With transition-state theory on RPBE//r2SCAN+rVV10, we obtain for the reaction O-Zr(C5H5)(NMe2)2* + NH3 → O-Zr(NH2)(NMe2)2* + CpH (co-reactant's ligand exchange; following O-H* + ZrCp(NMe2)3 → O-Zr(C5H5)(NMe2)2* + HNMe2; the grafted Zr is bonded to one O of the surface) on α-cristobalite SiO2(101) with 4.9 single silanols per nm² (1.63 nm² cell) (remark: r2SCAN+rVV10 missed its lab check on barriers; a barrierless path may exist; a higher saddle may lie on the way) a log10 of the rate of crossing the barrier in s⁻¹ (from the gas at 1 Torr, per free site, 100 °C) of -12.0, a log10 of the rate of crossing the barrier in s⁻¹ (from the gas at 1 Torr, per free site, 200 °C) of -8.8, a log10 of the rate of crossing the barrier in s⁻¹ (from the gas at 1 Torr, per free site, 300 °C) of -6.7, a log10 of the rate of crossing the barrier in s⁻¹ (from the gas at 1 Torr, per free site, 400 °C) of -5.2, a log10 of the rate constant of crossing the barrier in s⁻¹ (from the adsorbed state, 100 °C) of -3.9 and a log10 of the rate constant of crossing the barrier in s⁻¹ (from the adsorbed state, 200 °C) of -0.3.